When Au on Zn's site in zinc-blende ZnS (F-43m) (net spin 2 μB at charge +1 and 1 μB at charge 0) is calculated with DD-r²SCAN (remark: from an extrapolated curve; such barriers missed their lab check, and real ones can be far lower), the classical hole capture barrier at charge 0 from the configuration coordinate diagram is 0.04 eV.

When In on Si's site next to interstitial Ni in diamond cubic Si (Fd-3m) (net spin 1 μB at charge 0 and 0 μB at charge -1, in a metastable form at charge -1) is calculated with DFT (r2SCAN) (remark: from an extrapolated curve; such barriers missed their lab check, and real ones can be far lower), the classical hole capture barrier at charge -1 from the configuration coordinate diagram is 0.81 eV.